Calculated properties

We ran r²SCAN+rVV10 on WSSe in P-3m1 (P-3m1 order with 10% unlike pairs) (remark: doubtful: it includes the strain energy of another functional's geometry) and found that its relative energy vs. P3m1 ordering is -0.462 meV per atom.
When MoSSe in P-6m2 (ordered, space group P-6m2, 30% unlike pairs) is calculated with PBE+D3(BJ), the relative energy vs. P3m1 ordering is 1.188 meV per atom.
When Sn<sub>2</sub>SSe<sub>3</sub> in P-3m1 (ordered, space group P-3m1, 12% unlike pairs) is calculated with PBE+D3 (remark: doubtful: it includes the strain energy of another functional's geometry), the relative energy vs. P3m1 ordering is 1.039 meV per atom.
When Mo<sub>2</sub>S<sub>3</sub>Se in P-3m1 (ordered, space group P-3m1, 20% unlike pairs) is calculated with r²SCAN+rVV10 (remark: doubtful: it includes the strain energy of another functional's geometry), the relative energy vs. P3m1 ordering is 0.819 meV per atom.
We ran GGA-PBEsol on NaAgCl2 in R-3m (remark: doubtful: it includes the strain energy of another functional's geometry) and found that its relative energy vs. P3m1 ordering is 2.610 meV per atom.
When CdZnO2 in Pmc21 (Pm order with 67% unlike pairs) is calculated with GGA-PBE (remark: doubtful: it includes the strain energy of another functional's geometry), the relative energy vs. P3m1 ordering is -36.62 meV per atom.
We ran PET-OMat-S (machine-learned potential) on FeCoO2 in P-3m1 and found that its relative energy vs. P3m1 ordering is -0.369 meV per atom.
When Mo<sub>2</sub>SSe<sub>3</sub> in P-6m2 is calculated with PBE+D3(BJ), the relative energy vs. P3m1 ordering is 2.653 meV per atom.
We ran GGA-PBEsol on TaNbC<sub>2</sub> in R-3m (remark: doubtful: it includes the strain energy of another functional's geometry) and found that its relative energy vs. P3m1 ordering is -1.685 meV per atom.
When AlBP2 in Pmn21 is calculated with rSCAN (remark: doubtful: it includes the strain energy of another functional's geometry), the relative energy vs. P3m1 ordering is -70.56 meV per atom.
When Sn<sub>3</sub>S<sub>2</sub>Se<sub>4</sub> in P-3m1 (ordered, space group P-3m1, 17% unlike pairs) is calculated with PBE+D3(BJ), the relative energy vs. P3m1 ordering is -2.129 meV per atom.
We ran PET-MAD-S 1.6 (machine-learned potential) on Ga<sub>4</sub>TeSe<sub>3</sub> in P-3m1 (ordered, space group P-3m1, 17% unlike pairs) (remark: doubtful: it includes the strain energy of another functional's geometry) and found that its relative energy vs. P3m1 ordering is 0.072 meV per atom.